According to LAK on r2SCAN geometries, an O atom (bonded to 3 Ga; 2.68 Å from the defect) at an O vacancy (charge +2; the missing O was bonded to 3 Ga; nearest metals Ga at 1.8 Å, Ga at 1.9 Å, Ga at 3.3 Å, Ga at 3.5 Å and Ga at 3.6 Å) in amorphous oxide of In and Ga in the atomic ratio 1:5 (remark: such values missed their lab check; a learned potential made the glass; includes a lasting rearrangement of the glass) has an oxygen-17 quadrupolar coupling C_Q of 5.74 MHz.